Calculated properties

[AM05] AlAgZn (space group No. 187), in the MgAgZn lattice: computed band-gap energy = 0.0 eV
[LDA] HgSe (space group Pnma), -0.75% biaxial strain in the (100) plane (remark: doubtful: the gap is so narrow that the bands may be crossed or inverted): computed band-gap energy = 0.1 eV [experiment: unstrained HgSe (F-43m): band gap = 0.0 eV (zero-gap material)]
[r2SCAN] MgZn5S3Te3 (space group No. 156): computed band-gap energy = 0.7 eV
[GW (G0W0 from HSE06)] ZrAuIn (space group No. 216): computed band-gap energy = 0.7 eV
[r2SCAN] NiPdAg4 (space group No. 47): computed band-gap energy = 0.0 eV
[DD-PBE0] Mg2HgZnS4 (space group No. 156): computed band-gap energy = 2.5 eV
[PBEsol] GeSi2C2Sn (space group No. 156), +5.4% [1-100]/[11-20] shear strain: computed band-gap energy = 0.0 eV
[evGW0@r2SCAN] In4Ga2P3As3 (space group No. 156), at 3 gigapascals: computed band-gap energy = 1.1 eV
[LAK] Hf2N2Se (space group P-3m1): computed band-gap energy = 1.2 eV
[DSH] SnTiF6 (space group Fm-3m): computed band-gap energy = 6.4 eV
[HSE06] Cs5HF4 (space group C2/m): computed band-gap energy = 4.7 eV
[DD-RSH-CAM] AuC2N3 (space group Cmcm), +2.4% biaxial strain in the (001) plane, other dimensions held (remark: doubtful: the step to a band edge, which was taken from another method's bands, may not hold here): computed band-gap energy = 5.0 eV